Computed values

copper difluoride (CuF2) (Pnnm), start: r²SCAN / spin-polarised G0W0@r2SCAN / r²SCAN-based G₀W₀ offset of the lowest unoccupied d level above the conduction band edge: 0.00 eV
NiHfF7 (P21), start: r²SCAN / spin-polarised G0W0@r2SCAN / r²SCAN-based G₀W₀ offset of the lowest unoccupied d level above the conduction band edge: 0.00 eV
MnCrHfO7 (P-3), start: r²SCAN / spin-polarised G0W0@r2SCAN / r²SCAN-based G₀W₀ offset of the lowest unoccupied d level above the conduction band edge: 0.00 eV